Co₂Pd₂Pt₃ (C2/m, no. 12)
functional: r²SCAN
site moments (Co): 2.28 μB
site moments (Pd): 0.24 μB

Co2ZnGa5 (P42/m)
functional: r²SCAN
site moments (Co): 0.45 μB

Rb₄Np₃PuS₈ (R3̄m, no. 166)
functional: r²SCAN+rVV10
site moments (Pu): 4.79 μB

FeNi₂ (Immm, no. 71)
functional: r²SCAN
site moments (Fe): 3.03 μB
site moments (Ni): 0.71 μB